At the r²SCAN level, In incorporated on the Cd sublattice (site 3 of 3) in ordered Cd0.5Hg0.5Te [#156] (1-in-9 replacement) shows a calculated gap between filled and empty levels of 0.000 eV.
At the HSE12s level, a neutral Bi antisite on the Pd site in Pd6BiO8 [#225] (30-atom supercell) shows a density of states within about 0.4 eV of the Fermi level of 0.165 states/eV per atom.